First-principles data

Ba3ZnB5O10(PO4) in Pmn2_1, no. 31 by r2SCAN+U ΔSCF, scaled to measurement → estimated lowest 4f→5d absorption energy of Ce³⁺ 4.01 eV
TlRe3Se4Cl2 in P-1, no. 2 by r2SCAN+rVV10 → ρ 8.09 g/cm³, formation energy ΔEcp relative to the most competing phases -2 meV atom⁻¹, atomisation energy per atom 4.70 eV/atom
Li2CaSiO4 in I-42m, no. 121 by r2SCAN meta-GGA → ρ 2.96 g/cm³, formation energy ΔEcp relative to the most competing phases -18 meV atom⁻¹, atomisation energy per atom 5.55 eV/atom
In36OsTe18Se17 in P3m1, no. 156 by r2SCAN+rVV10 → E_form -0.46 eV/atom
famatinite-type Cu3AsSe4(112) by r2SCAN+rVV10 → specific surface energy 0.47 J/m²
ZrNF(0001) in R-3m, no. 166 by r2SCAN meta-GGA → ionization potential 6.16 eV
Li24AuNb7O32 in R3m by r2SCAN meta-GGA → E_form -2.45 eV/atom
TlSc4Se3(10-12) in P6_3/mmc, no. 194 by r2SCAN meta-GGA → specific surface energy 0.86 J/m²
Fe6AlGe in P4/mmm, transition: Curie by r2SCAN linear response, Monte Carlo → Curie temperature from linear response 1289 K
NiGa5 in I4/mcm by DFT (PBEsol) → B0 91 GPa
NbSi in Fm-3m, no. 225 by r2SCAN meta-GGA → average volume per atom 17.0 Å³ per atom
La2Mg7 in P-3m1, no. 164 by r2SCAN+rVV10 (remark: 37% if the elements aren't told apart) → fractional area of the dominant set of symmetry-equivalent faces on the Wulff polyhedron 22 %